DFT results

According to r2SCAN with spin–orbit coupling, conduction electrons in zinc blende ZnPo (remark: The undoped crystal's own electrons and holes change the coefficient by 10 μV/K or more up to 10¹⁸ per cm³ at 300 K, up to 10¹⁸ at 600 K and up to 10¹⁹ at 900 K, and the second set's often at heavier doping and lower temperature too. Those values hang on the gap, and on giving electrons and holes the same relaxation time. r2SCAN can close a real gap. HSE06 gives these bands no gap) has a thermoelectric power at 900 K and a carrier density of 1e+18 cm⁻³ of -61 uV/K and a thermoelectric power at 900 K and a carrier density of 1e+19 cm⁻³ of -96 uV/K.
According to HSE06 with spin–orbit coupling, holes in CsCOF3 (space group P21/c) (remark: The holes are so heavy that they may hop rather than move in bands, which the calculation assumes) has a thermoelectric power at 900 K and a carrier density of 1e+18 cm⁻³ of 898 uV/K, a thermoelectric power at 900 K and a carrier density of 1e+19 cm⁻³ of 700 uV/K, a thermoelectric power at 900 K and a carrier density of 1e+20 cm⁻³ of 502 uV/K and a thermoelectric power at 900 K and a carrier density of 1e+21 cm⁻³ of 303 uV/K.
At the r2SCAN with spin–orbit coupling level, conduction electrons in Ta3N5 (space group Cmcm) shows a thermoelectric power at 900 K and a carrier density of 1e+18 cm⁻³ of -643 uV/K, a thermoelectric power at 900 K and a carrier density of 1e+19 cm⁻³ of -446 uV/K, a thermoelectric power at 900 K and a carrier density of 1e+20 cm⁻³ of -255 uV/K and a thermoelectric power at 900 K and a carrier density of 1e+21 cm⁻³ of -111 uV/K.
At the r2SCAN with spin–orbit coupling level, holes in CaSnF6 (space group Fm-3m) (remark: The holes are so heavy that they may hop rather than move in bands, which the calculation assumes) shows a thermoelectric power at 900 K and a carrier density of 1e+18 cm⁻³ of 904 uV/K, a thermoelectric power at 900 K and a carrier density of 1e+19 cm⁻³ of 706 uV/K, a thermoelectric power at 900 K and a carrier density of 1e+20 cm⁻³ of 508 uV/K and a thermoelectric power at 900 K and a carrier density of 1e+21 cm⁻³ of 309 uV/K.
According to HSE06 with spin–orbit coupling, p-type carriers in Nb13CuO33 (space group C2/m) (remark: The holes are so heavy that they may hop rather than move in bands, which the calculation assumes) has a thermoelectric power at 900 K and a carrier density of 1e+18 cm⁻³ of 669 uV/K, a thermoelectric power at 900 K and a carrier density of 1e+19 cm⁻³ of 471 uV/K, a thermoelectric power at 900 K and a carrier density of 1e+20 cm⁻³ of 270 uV/K and a thermoelectric power at 900 K and a carrier density of 1e+21 cm⁻³ of 45 uV/K.
At the r2SCAN with spin–orbit coupling level, p-type carriers in Nb2ZnSr3O9 (space group P-3m1) shows a thermoelectric power at 900 K and a carrier density of 1e+18 cm⁻³ of 849 uV/K, a thermoelectric power at 900 K and a carrier density of 1e+19 cm⁻³ of 650 uV/K, a thermoelectric power at 900 K and a carrier density of 1e+20 cm⁻³ of 452 uV/K and a thermoelectric power at 900 K and a carrier density of 1e+21 cm⁻³ of 254 uV/K.
At the r2SCAN with spin–orbit coupling level, holes in ZnV2O2F8 (space group P-1) (remark: The holes are so heavy that they may hop rather than move in bands, which the calculation assumes) shows a thermoelectric power at 900 K and a carrier density of 1e+18 cm⁻³ of 866 uV/K, a thermoelectric power at 900 K and a carrier density of 1e+19 cm⁻³ of 667 uV/K, a thermoelectric power at 900 K and a carrier density of 1e+20 cm⁻³ of 469 uV/K and a thermoelectric power at 900 K and a carrier density of 1e+21 cm⁻³ of 271 uV/K.
According to r2SCAN with spin–orbit coupling, conduction electrons in Ga6Sr5O14 (space group P21/c) has a thermoelectric power at 900 K and a carrier density of 1e+18 cm⁻³ of -511 uV/K, a thermoelectric power at 900 K and a carrier density of 1e+19 cm⁻³ of -315 uV/K and a thermoelectric power at 900 K and a carrier density of 1e+20 cm⁻³ of -138 uV/K.